Calculated properties

| formula | space group | system | functional | remark | result |
|---|---|---|---|---|---|
| 4H-CSi | - | B interstitial, 4H polytype, charge +2, spin 1/2, about C3v symmetry, nucleus: C with 4 Si at 1.87 to 1.90 Å, 4.49 Å from the atom with the most spin, mean of 3 alike | r2SCAN on HSE06 geometries | in a test radical the isotropic part was over 25% off the all-electron value | isotropic HFCC for ¹³C 11.4 MHz; dipolar ¹³C hyperfine coupling constant T (A∥ = a_iso + 2T) 1.06 MHz |
| C | Fd-3m | O on C's site next to a vacancy of C, charge -2, spin 1, about Cs symmetry, nucleus: C with 3 C at 1.49 to 1.50 Å, with the most spin | hybrid DFT (HSE06) | - | isotropic HFCC for ¹³C 140 MHz; dipolar ¹³C hyperfine coupling constant T (A∥ = a_iso + 2T) 29.8 MHz; ∫(ρ↑ − ρ↓) dV over the atom's Voronoi cell 0.550 electrons; site-projected net spin of s character (PAW sphere) 0.048 electrons; p contribution to the site's PAW-sphere spin magnetisation 0.328 electrons |